DFT results

According to SCAN+rVV10, LaY3Te4O4 [C2] (remark: doubtful: it includes the strain energy of another functional's geometry) has an energy relative to the composition-weighted average of LaTeO and YTeO in their Cmce forms of 6.262 meV/atom.